Within r2SCAN, CuAgAl2 [Cmcm] is found to have a n(Cu 3d) per atom summed over filled states of 9.7, a DOS-weighted average of E − E_F over occupied Cu 3d states of -4.60 eV, a n(Ag 4d) per atom summed over filled states of 9.8, a DOS-weighted average of E − E_F over occupied Ag 4d states of -6.00 eV, a n(Al 3p) per atom summed over filled states of 2.5 and a DOS-weighted average of E − E_F over occupied Al 3p states of -4.58 eV.
Within r2SCAN+rVV10, triclinic C₁₂H₁₀Br₃N₃O₂ [P1̄] is found to have a n(N 2p) per atom summed over filled states of 3.3, a mean energy of the filled nitrogen 2p states measured from the valence band edge of -6.54 eV, a n(Br 4p) per atom summed over filled states of 5.2 and a mean energy of the filled bromine 4p states measured from the valence band edge of -2.54 eV.
tetragonal Ta₂CoNiIr₂Zn₂ [P4̄m2] was studied in r2SCAN, where its n(Ir 5d) per atom summed over filled states equals 8.1, its DOS-weighted average of E − E_F over occupied Ir 5d states equals -3.69 eV, its n(Zn 3d) per atom summed over filled states equals 9.9 and its DOS-weighted average of E − E_F over occupied Zn 3d states equals -7.51 eV.
Within r2SCAN, tetragonal Y₂ScMgC [P4/mmm] is found to have a n(Y 4d) per atom summed over filled states of 2.2, a DOS-weighted average of E − E_F over occupied Y 4d states of -1.32 eV, a n(Sc 3d) per atom summed over filled states of 1.7, a DOS-weighted average of E − E_F over occupied Sc 3d states of -1.28 eV, a n(C 2p) per atom summed over filled states of 3.5 and a DOS-weighted average of E − E_F over occupied C 2p states of -1.95 eV.
tetragonal TiRuPtGa [I4̄m2] was studied in r2SCAN, where its n(Ti 3d) per atom summed over filled states equals 2.8, its DOS-weighted average of E − E_F over occupied Ti 3d states equals -2.76 eV, its n(Ru 4d) per atom summed over filled states equals 7.5, its DOS-weighted average of E − E_F over occupied Ru 4d states equals -2.41 eV, its n(Pt 5d) per atom summed over filled states equals 8.9 and its DOS-weighted average of E − E_F over occupied Pt 5d states equals -4.41 eV.
hexagonal LaZnSn [P6₃/mmc] was studied in r2SCAN, where its n(La 5d) per atom summed over filled states equals 2.3, its DOS-weighted average of E − E_F over occupied La 5d states equals -1.73 eV, its n(La 4f) per atom summed over filled states equals 0.1, its DOS-weighted average of E − E_F over occupied La 4f states equals -1.56 eV, its n(Zn 3d) per atom summed over filled states equals 9.9 and its DOS-weighted average of E − E_F over occupied Zn 3d states equals -7.53 eV.
Within r2SCAN+rVV10, Rb6SeI2Cl2 [C2/m] is found to have a n(Rb 4p) per atom summed over filled states of 6.0, a mean energy of the filled rubidium 4p states measured from the valence band edge of -11.00 eV, a n(Se 4p) per atom summed over filled states of 5.4, a mean energy of the filled selenium 4p states measured from the valence band edge of -0.07 eV, a n(I 5p) per atom summed over filled states of 5.7 and a mean energy of the filled iodine 5p states measured from the valence band edge of -2.21 eV.
monoclinic CsRb₂AgF₆ [P2₁/c] was studied in r2SCAN, where its n(Cs 5p) per atom summed over filled states equals 5.9, its mean energy of the filled cesium 5p states measured from the valence band edge equals -5.85 eV, its n(Rb 4p) per atom summed over filled states equals 6.0, its mean energy of the filled rubidium 4p states measured from the valence band edge equals -8.21 eV, its n(Ag 4d) per atom summed over filled states equals 8.9 and its mean energy of the filled silver 4d states measured from the valence band edge equals -3.42 eV.